{"compound": "As₈CuPd₃", "space_group": "R3̄", "system": "compare: mixture", "method": "LDA against the same mixture relaxed again", "formation energy with respect to competing phases (LDA) [meV per atom]": 27}